First-principles data

GdCoSi3 (I4mm)
functional: r2SCAN
max. atomic moment: 7.02 μB
volume magnetization μ_0M: 0.00 T
abs((N_↑ − N_↓)/(N_↑ + N_↓)) at E_F: 0.0 %
energy gain of the FM state over the most stable alternative spin configuration: -6 meV per magnetic atom

MnO (Pbca)
functional: r2SCAN+U
max. atomic moment: 3.99 μB
volume magnetization μ_0M: 0.00 T
energy gain of the FM state over the most stable alternative spin configuration: -127.8 meV per magnetic atom
experimental value: MnO (rock-salt, Fm-3m): ordered moment = 4.7 μB (for Mn)

K5Ni2O6 (Immm)
functional: r2SCAN
max. atomic moment: 0.81 μB
volume magnetization μ_0M: 0.15 T
energy gain of the FM state over the most stable alternative spin configuration: 2 meV per magnetic atom

Gd6SiSb2 (P-62m)
functional: PBE
max. atomic moment: 7.34 μB
volume magnetization μ_0M: 2.16 T
abs((N_↑ − N_↓)/(N_↑ + N_↓)) at E_F: 79 %
energy gain of the FM state over the most stable alternative spin configuration: 33 meV per magnetic atom

Mn3Ir8Al5 (Pm-3m)
functional: r2SCAN
max. atomic moment: 3.81 μB
volume magnetization μ_0M: 0.00 T
abs((N_↑ − N_↓)/(N_↑ + N_↓)) at E_F: 0.0 %
energy gain of the FM state over the most stable alternative spin configuration: -33 meV per magnetic atom

BaFe2N3 (Cmc2_1)
functional: r2SCAN
remark: the magnetic order is undecided
max. atomic moment: 3.02 μB
volume magnetization μ_0M: 0.14 T
abs((N_↑ − N_↓)/(N_↑ + N_↓)) at E_F: 78 %
energy gain of the FM state over the most stable alternative spin configuration: -440 meV per magnetic atom

LiCuAsO4 (Imma)
functional: r2SCAN
max. atomic moment: 0.69 μB
volume magnetization μ_0M: 0.00 T
energy gain of the FM state over the most stable alternative spin configuration: -10 meV per magnetic atom

Yb2PtS4 (Cmmm)
functional: r2SCAN
remark: the magnetic order is undecided
max. atomic moment: 0.25 μB
volume magnetization μ_0M: 0.00 T
abs((N_↑ − N_↓)/(N_↑ + N_↓)) at E_F: 0.0 %
energy gain of the FM state over the most stable alternative spin configuration: -2 meV per magnetic atom